Simulation summary

According to r2SCAN, ThSi2-type BaGe2 has a calculated electronic band gap of 0.00 eV. Measurements on BaGe2 (orthorhombic, Pnma) find a band gap of 1.0 eV.

According to r2SCAN+rVV10, La3Ru4I (lanthanum ruthenium iodide) (space group P-6m2) has a calculated density of 7.54 g/cm3, an E_coh of 5.53 eV atom⁻¹ and a N(EF) of 0.501 per eV per atom.

According to r2SCAN+rVV10, TeSe2O6 (space group P-3) has a net spin moment of 0.00 μ_B/atom.

At the r2SCAN level, Ga2SnO4 (gallium tin oxide) (space group Ama2) shows a calculated density of 5.13 g/cm3, a formation energy ΔEcp relative to the most competing phases of 69 meV per atom and an E_coh of 4.72 eV atom⁻¹.

According to r2SCAN, intermetallic Lu4RuOs (space group I422) has a net spin moment of 0.00 μ_B/atom.

According to r2SCAN+rVV10, CsNbS3 (cesium niobium sulfide) (space group P63mc) has a calculated Kane energy at the minimum direct band gap of 0.00 eV.

At the r2SCAN level, Na3SBr (space group Pm-3m) shows a net spin moment of 0.00 μ_B/atom.

According to r2SCAN+rVV10, RbLiSn2Te3 (rubidium lithium tin telluride) (space group R3m) has a calculated density of 5.15 g/cm3, a formation energy ΔEcp relative to the most competing phases of 48 meV per atom and an E_coh of 3.08 eV atom⁻¹.